{"compound": "zinc blende GaAs", "system": "(N_{As} + Si_{As}) complex, charge state -1, Cs symmetry", "method": "PBEsol at r2SCAN's lattice", "average N–Ga bond length (4 bonds of the defect N, 64-site supercell, single k-point) [angstrom]": 2.074, "average Si–Ga bond length (4 bonds of the defect Si, 64-site supercell, single k-point) [angstrom]": 2.394}